Simulation summary

- formation of InCl₂(OOH)(H₂O) and In(OH)₂(NH₂)(H₂O) from H₂O₂ and In(OH)₂(NHInCl₂(H₂O))(H₂O) in aqueous solution, 1 M undissociated species in pure water, implicit solvent only: ωB97M-V/SMD//B3LYP-D4 (remark: checked against only a few measurements) G(products) − G(reactants) at 25 °C 18.2 kJ mol⁻¹, electronic energy difference ΔE_el (products minus reactants) 38.2 kJ mol⁻¹